| Formula | Space group | Functional | Result |
|---|---|---|---|
| C30H22N6 | P-1 | r²SCAN+rVV10 | electron effective mass along a direction 13° from [011] 10 m_e; electron effective mass along a direction 15° from [101] 25 m_e |
| monoclinic strontium copper sulfide (Sr2Cu2S3) | C2/m, monoclinic | r2SCAN | bulk/shear modulus ratio 3.84; P-wave velocity V_P 4.31 km s⁻¹; speed of sound (transverse waves) 1.89 km s⁻¹; average acoustic velocity 2.14 km s⁻¹; Debye temperature (Θ_D) 232 K; lower limit of lattice thermal conductivity 0.60 W/m·K |
| triclinic FrAm(SeO4)2 | P-1, triclinic | r2SCAN | mean Bader charge on francium atoms 0.94 e; mean Bader charge on americium atoms 2.27 e; mean Bader charge on selenium atoms 2.99 e; mean Bader charge on oxygen atoms -1.15 e |
| PrCoGe2 | Cmcm | r2SCAN | mean Bader charge on praseodymium atoms 1.54 e; mean Bader charge on cobalt atoms -0.41 e; mean Bader charge on germanium atoms -0.56 e |
| rhombohedral yttrium silver scandium sulfide (Y3Ag4ScS8) | R-3m, rhombohedral | r²SCAN+rVV10 | volume per atom 20.6 A^3/atom |
| monoclinic C8H8O2 | P21/c, monoclinic | r²SCAN+rVV10 | C 2p orbital occupancy per atom 2.8; normalized first moment of the occupied C 2p projected density of states about the VBM -4.82 eV; H 1s orbital occupancy per atom 0.6; normalized first moment of the occupied H 1s projected density of states about the VBM -5.63 eV; O 2p orbital occupancy per atom 4.6; normalized first moment of the occupied O 2p projected density of states about the VBM -4.11 eV |
| tetragonal Ba-Ag-In compound BaAg8In4 | I4/mmm, tetragonal | r2SCAN | imaginary part of the interband dielectric function at 0.5 eV 50; imaginary part of the interband dielectric function at 0.75 eV 38; imaginary part of the interband dielectric function at 1 eV 37; imaginary part of the interband dielectric function at 1.25 eV 32; imaginary part of the interband dielectric function at 1.5 eV 28; imaginary part of the interband dielectric function at 2 eV 12 |
| NbVCo | Amm2 | r2SCAN | C11 336 GPa; C12 139 GPa; C13 144 GPa; C22 288 GPa; C23 143 GPa; C33 286 GPa |
| monoclinic copper gold fluoride (CuAu2F8) | P21/c, monoclinic | r2SCAN | C11 88.8 GPa; C12 32.0 GPa; C13 13.8 GPa; C22 84.7 GPa; C23 12.2 GPa; C33 30.9 GPa |
| tetragonal Sc-Mg-Cu compound ScMg4Cu5 | P4/mmm, tetragonal | r2SCAN | ρλ figure of merit along the worst transport axis 12.3 ×10⁻¹⁶ Ω m² |
| orthorhombic strontium rhodium germanide (Sr2Rh3Ge5) | Ibam, orthorhombic | r2SCAN | d_NN(Rh–Ge) 2.49 Å; d_NN(Sr–Ge) 3.12 Å |
| monoclinic lanthanum yttrium nitride (La5YN6) | C2/m, monoclinic | r2SCAN | effective mass of electrons 0.26 m_e |